DFT results

Formula & Symmetry & System & Method & Remark & E$_a$ of the net-transport (non-tracer) diffusivity of Pd along a at 300 °C [eV] & Base-10 logarithm of the net-transport diffusion coefficient of palladium along [100], as distinct from its tracer value, in cm²/s at 100 °C & Base-10 logarithm of the net-transport diffusion coefficient of palladium along [100], as distinct from its tracer value, in cm²/s at 300 °C & Base-10 logarithm of the net-transport diffusion coefficient of palladium along [100], as distinct from its tracer value, in cm²/s at 400 °C & pre-exponential factor of the net-transport (not tracer) diffusion coefficient of Pd along a [cm²/s] & ΔV* for Pd diffusion ∥ a (net transport, not tracer) [atomic volumes] \\
\hline
orthorhombic PdSi & Pnma & stoichiometric crystal & r²SCAN + transition-state theory with r²SCAN vibrations & this method missed its lab check on diffusion in compounds; a lower path may exist & 2.41 & -34.5 & -23.1 & -19.9 & 0.01 & 1.04 \\